{"formula": "Hf3IrPdIn3", "sg": "P-6", "case": "(11-20)-plane biaxial strain: +1%", "xc": "GGA-PBEsol", "atomic volume [A^3/atom]": 19.7}
{"formula": "GdTe2", "sg": "P4/nmm", "case": "uniaxial strain ε = +1% along [001]", "xc": "PET-OMat-S (machine-learned potential)", "atomic volume [A^3/atom]": 30.2}
{"formula": "Mg3HfTi2Ag6", "sg": "Cmmm", "case": "uniaxial strain ε = -2% along [100]", "xc": "r²SCAN", "atomic volume [A^3/atom]": 17.9}
{"formula": "BaAu3Ni2", "sg": "P6/mmm", "xc": "HSE", "atomic volume [A^3/atom]": 19.1}
{"formula": "MgPt4Ni2Pd2", "sg": "Imm2", "xc": "PET-OMat-S (machine-learned potential)", "atomic volume [A^3/atom]": 14.5}
{"formula": "K3NaAg2SbBi", "sg": "Pm", "case": "Pm ordering, 52% unlike pairs", "xc": "HSE", "atomic volume [A^3/atom]": 33.8}
{"formula": "Ti3Pd5", "sg": "P4/mmm", "case": "uniaxial strain ε = -2.4% along [100]", "xc": "EAM (force field)", "atomic volume [A^3/atom]": 16.4}
{"formula": "Y4HfZr3O14", "sg": "R-3m", "case": "(0001)-plane biaxial strain: +3%", "xc": "PET-OMat-S (machine-learned potential)", "atomic volume [A^3/atom]": 13.8}